Simulation summary

TiMoPbC (space group P63mc) / PET-OMat-S (machine-learned potential) / lowest optical phonon frequency at Γ (imaginary shown as negative): 44.99 cm^-1
Ru8Ga (space group I4/mmm) / PET-OMat-S (machine-learned potential) / lowest optical phonon frequency at Γ (imaginary shown as negative): 122.5 cm^-1
C18H12N2O2 (space group P-1) / rVV10 / lowest optical phonon frequency at Γ (imaginary shown as negative): 39.94 cm^-1
RbN3 (space group R-3m) / PBEsol / lowest optical phonon frequency at Γ (imaginary shown as negative): 115.8 cm^-1 / average ε_∞: 2.237 / long-wavelength refractive index n_∞ averaged over polarisation directions: 1.496 / linear birefringence (e-ray index minus o-ray index): 0.368
HfIrCuIn (space group F-43m) / PET-OMat-S (machine-learned potential) / lowest optical phonon frequency at Γ (imaginary shown as negative): 87.37 cm^-1
Cr3Cu (space group Cmmm) / SevenNet-0 (machine-learned potential) / lowest optical phonon frequency at Γ (imaginary shown as negative): 62.03 cm^-1
HfZrNb6N8 (space group Fmmm) / SevenNet-0 (machine-learned potential) / lowest optical phonon frequency at Γ (imaginary shown as negative): -187.9 cm^-1
Be2Cd3SSe4 (space group I-4m2) / PET-MAD-S 1.6 (machine-learned potential) / lowest optical phonon frequency at Γ (imaginary shown as negative): 22.99 cm^-1
RuIrO4 (space group Pmn21) / LDA / lowest optical phonon frequency at Γ (imaginary shown as negative): 135.2 cm^-1
Sc3Ga2Al3P8 (space group Cmm2) / PET-OMAD-S (machine-learned potential) / lowest optical phonon frequency at Γ (imaginary shown as negative): 42.03 cm^-1
CuMgAlSe3 (space group Cm) / SG4 / lowest optical phonon frequency at Γ (imaginary shown as negative): 48.99 cm^-1
Lu2TiNbO7 (space group Cm) / MACE-MPA-0 (machine-learned potential) / lowest optical phonon frequency at Γ (imaginary shown as negative): 82.61 cm^-1
BaSiH6 (space group Fm-3m) / PBEsol / lowest optical phonon frequency at Γ (imaginary shown as negative): -253.8 cm^-1 / average ε_∞: 3.204 / long-wavelength refractive index n_∞ averaged over polarisation directions: 1.790 / linear birefringence (e-ray index minus o-ray index): 0.000
Li2HfSSe2 (space group C2/m) / MACE-MPA-0 (machine-learned potential) / lowest optical phonon frequency at Γ (imaginary shown as negative): -108.3 cm^-1
AlPd6Te (space group P4/mmm) / PET-OMat-S (machine-learned potential) / lowest optical phonon frequency at Γ (imaginary shown as negative): 23.36 cm^-1
Cd3Pb3Se2Te4 (space group Cm) / MACE-MPA-0 (machine-learned potential) / lowest optical phonon frequency at Γ (imaginary shown as negative): 20.31 cm^-1